formula; symmetry; system; method; remark; ΔE_f [eV/atom]
Br1 P1 Ti1; P3m1, no. 156; -; PBE+D3(BJ); -; -0.9
Ca2 O6 Ta1 Ti1; P4/mmm, no. 123; -; DFT (PBEsol); -; -3.1
PbSnSb2; R3m; -; PBE+D3(BJ); -; 0.2
Cu2 Li3 Zn3; P4mm, no. 99; -; DFT (LDA); doubtful: it includes the strain energy of another functional's geometry; 0.0
Al1 Cu1 S2; P6_3/mmc, no. 194; -; MS2; doubtful: it includes the strain energy of another functional's geometry; -0.8
Al1 As2 In2 Sb1; I-4m2, no. 119; -; DFT (PBE); -; -0.2
Eu1 Ge4 Ni2; Fddd, no. 70; -; PBE+U; -; -0.2
Mo1 S1 Se3 Ta1; P3m1, no. 156; -; DFT (PBE); doubtful: it includes the strain energy of another functional's geometry; -0.8
Hf1 Ta1 Te8 Zr2; P2/m, no. 10; -; optB88-vdW; -; -0.7
Hg6 S3 Se1 Te2; P3m1, no. 156; -; PW91; -; -0.3
Ag1 Mg6 Sb1; Amm2, no. 38; -; DFT (PBEsol); -; -0.1
O5 Sn1 W1; I4mm, no. 107; -; DFT (PBEsol); -; -1.7
Al1 Bi1 Fe2 O6; R3, no. 146; -; DFT (PBE); -; -1.6
ordered InP0.5As0.5; Cm, no. 8; -; DFT (PBEsol); -; -0.2
BaSrPb2O6; P4/mmm; -; DFT (r2SCAN); -; -1.9
Cu1 Pd2 Sn1; P-6m2, no. 187; -; PET-OMat-S (machine-learned potential); -; -0.2
Mg1 N2 Si1; R3m, no. 160; -; vdW-DF-C09; -; -1.1
C7 Ge1 Si4; P-6, no. 174; -; PBE+D3; doubtful: it includes the strain energy of another functional's geometry; 0.4
Co4Al3Fe; Im-3m; -; DFT (LDA); -; -0.5
Co1 Cu1 Fe1 Pb1; F-43m, no. 216; -; DFT (PBE); -; 0.4
C1 Fe2 O1; R-3m, no. 166; FM spin arrangement; DFT (r2SCAN); doubtful: it includes the strain energy of another functional's geometry; -0.2
As1 Au1 Te2; P3m1, no. 156; -; DFT (PBEsol); -; 0.1
ordered Zr0.25Hf0.75O2; C222, no. 21; -; DFT (LDA); doubtful: it includes the strain energy of another functional's geometry; -3.8
O7 Sb2 Ti2; Fd-3m, no. 227; -; DFT (PBEsol); -; -2.2
Ba2 O6 P1 Sb1; Fm-3m, no. 225; -; DFT (PBE); -; -2.1
rock-salt YS; Fm-3m; -; PW91; -; -2.2
C14 HfCr2; -; -; PET-OMat-S (machine-learned potential); -; -0.1
Al1 In1 O3; R-3c, no. 167; -; DFT (PBE); -; -2.1
Pd1 Pt1 Si2; Pmc2_1, no. 26; -; DFT (PBEsol); doubtful: it includes the strain energy of another functional's geometry; -0.7
C1 Si2; P3m1, no. 156; -; DFT (r2SCAN); -; 0.2
ordered Ti0.25Hf0.75SeTe; P3m1, no. 156; -; DFT (LDA); doubtful: it includes the strain energy of another functional's geometry; -1.1
Ti2SSe3; P3m1; -; rSCAN; doubtful: it includes the strain energy of another functional's geometry; -1.2